According to PBEsol ΔSCF on r2SCAN+rVV10 geometries, a surface O atom (bonded to H and Si, and to Si of the adsorbate; donating an H bond to O; level with the adsorbate-free surface's top heavy atom) beside intact adsorbed SiF2 on silanol-terminated SiO₂ (α-cristobalite, (101) face) with 4.9 single ≡Si–OH sites per nm² (surface coverage 0.61 nm⁻²) (remark: its lab check passed, but had no case like this; at best metastable, as a reacted form is lower) has an O 1s core-electron binding energy (CEBE) from the adsorbate-free substrate's vacuum level on a scale anchored to one measured line of 539.44 eV and an O 1s relative binding energy (substrate line set to zero) of 1.50 eV. At the PBEsol ΔSCF on r2SCAN+rVV10 geometries level, a surface O atom (bonded to Ti, and to Zn of the adsorbate; accepting an H bond from O; 0.1 Å below the adsorbate-free surface's top heavy atom) beside the adsorbed product of the step O-H* + ZnEt2 → O-ZnEt* + C2H6 on hydroxylated anatase TiO₂(001) surface (4.7 terminal OH/nm²) (surface coverage 0.78 nm⁻²) (remark: its lab check passed, but had no case like this; the real surface's full reconstruction is left out; the product may have lower forms) shows an O 1s core-electron binding energy (CEBE) from the adsorbate-free substrate's vacuum level on a scale anchored to one measured line of 535.77 eV and an O 1s relative binding energy (substrate line set to zero) of 0.08 eV. According to RPBE ΔSCF on r2SCAN+rVV10 geometries, an O atom (in C5O5W; bonded to C; one of 3 alike) of reacted W(CO)6 (split into C5O5W (on Ru) and CO (on Ru)) on Ru(0001), with a quarter layer of O in hcp hollows (2×2) (coverage 0.99 per nm²) (remark: its lab check passed, but had no case like this; other products may be lower) has an O 1s core-level binding energy (CLBE, Fermi-level reference, aligned to one measured peak) of 532.33 eV. According to r2SCAN ΔSCF on r2SCAN+rVV10 geometries, a surface O atom (bonded to Ir, and to Si of the adsorbate; 0.8 Å above the adsorbate-free surface's top heavy atom) beside reacted trisilylamine (split into H4NSi3 (on Ir and O) and 5 × H (on Ir)) on (111) surface of iridium with 25% of its fcc hollows occupied by oxygen in a 2×2 superstructure (surface coverage 0.98 nm⁻²) (remark: its lab check passed, but had no case like this; other products may be lower) has an O 1s core-level binding energy (CLBE, Fermi-level reference, aligned to one measured peak) of 529.26 eV. According to r2SCAN ΔSCF on r2SCAN+rVV10 geometries, an O atom (in C4H8O; bonded to C, and to Si of the surface) of reacted butanal (inserted into a surface Si-Si bond) on Si(100)-(2×1) with the dangling bond of every dimer atom saturated by one Cl (surface coverage 0.85 nm⁻²) (remark: other products may be lower) has an O 1s core-electron binding energy (CEBE) from the adsorbate-free substrate's vacuum level on a scale anchored to one measured line of 537.15 eV. At the HSE06 ΔSCF on r2SCAN+rVV10 geometries level, an O atom (in C5HF6O2; bonded to C, and to Hf of the surface) of reacted hexafluoroacetylacetone (enol) (split into C5HF6O2 (on Hf) and H (on O)) on amorphous HfO₂ with 6.7 OH groups/nm² (surface coverage 0.84 nm⁻²) (remark: its lab check passed, but had no case like this; one small patch, and a learned potential made the glass; other products may be lower) shows an O 1s core-electron binding energy (CEBE) from the adsorbate-free substrate's vacuum level on a scale anchored to one measured line of 536.35 eV and an O 1s relative binding energy (substrate line set to zero) of 2.00 eV. At the PBEsol ΔSCF on r2SCAN+rVV10 geometries level, a surface O atom (bonded to Ga, and to W of the adsorbate; 0.5 Å below the adsorbate-free surface's top heavy atom) beside the adsorbed product of the step O-H* + WF6 → O-WF5* + HF on amorphous InGaZnO₄ with 6.9 OH groups/nm² (surface coverage 0.86 nm⁻²) (remark: its lab check passed, but had no case like this; one small patch, and a learned potential made the glass; the surface is metastable, as it has a lower form; the product may have lower forms) shows an O 1s core-electron binding energy (CEBE) from the adsorbate-free substrate's vacuum level on a scale anchored to one measured line of 536.57 eV and an O 1s relative binding energy (substrate line set to zero) of 1.93 eV. According to r2SCAN ΔSCF, an O atom (bonded to 3 Hf at 1.99 to 2.12 Å; 3.0 Å from the defect's centre; 4.3 Å into the monoclinic HfO2(001) from the electrode's outer plane) at Al on Hf's site (2.8 Å into the monoclinic HfO2(001) from the electrode's outer plane) in a stack of Ti₃AlC(001)/monoclinic HfO₂(001)/Ti₃AlC(001) (remark: atoms' shifts narrowly missed their lab check; one small model of the interface; the stack's own moments are left out; the oxide's binding energies are probably too high) has an O 1s core-electron binding energy (CEBE) from the Fermi level, with one-line calibration to experiment of 531.29 eV. At the r2SCAN ΔSCF on r2SCAN+rVV10 geometries level, an O atom (bonded to Al and 2 Ru of the surface) of reacted RuO4 (split into O2Ru (on Al and Ru) and 2 × O (on Al and Ru)) on bare RuAl(110) surface (surface coverage 1.00 nm⁻²) (remark: its lab check passed, but had no case like this; other products may be lower) shows an O 1s core-level binding energy (CLBE, Fermi-level reference, aligned to one measured peak) of 529.81 eV. At the RPBE ΔSCF on r2SCAN+rVV10 geometries level, an O atom (in ClMoO2; bonded to Mo, and to Pd of the surface) of the adsorbed product of the step MoO2Cl2 → MoO2Cl* + Cl* on bare Pd(111) (coverage 0.95 per nm²) (remark: its lab check passed, but had no case like this; the product may have lower forms) shows an O 1s core-level binding energy (CLBE, Fermi-level reference, aligned to one measured peak) of 529.74 eV. At the r2SCAN ΔSCF on r2SCAN+rVV10 geometries level, an O atom (bonded to C, and to Ti of the surface) of intact adsorbed CoCp(CO)2 on bare C54-TiSi2(001) (coverage 0.64 per nm²) (remark: its lab check passed, but had no case like this; the thin slab distorts; the surface is metastable, as it has a lower form; at best metastable, as a reacted form is lower; a bond of the surface opens) shows an O 1s core-level binding energy (CLBE, Fermi-level reference, aligned to one measured peak) of 531.58 eV. At the r2SCAN ΔSCF on r2SCAN+rVV10 geometries level, an O atom (bonded to C, and to Al of the surface) of intact adsorbed CoCp(CO)2 on amorphous Al2O3 with 7.2 OH per nm² (coverage 0.90 per nm²) (remark: its lab check passed, but had no case like this; one small patch, and a learned potential made the glass; the surface is metastable, as it has a lower form) shows an O 1s core-electron binding energy (CEBE) from the adsorbate-free substrate's vacuum level on a scale anchored to one measured line of 539.21 eV, an O 1s relative binding energy (substrate line set to zero) of 3.17 eV, an O 1s CLS in the initial-state approximation, relative to the substrate peak of 3.34 eV and a final-state component of the O 1s CLS (referenced to the substrate line) of -0.17 eV.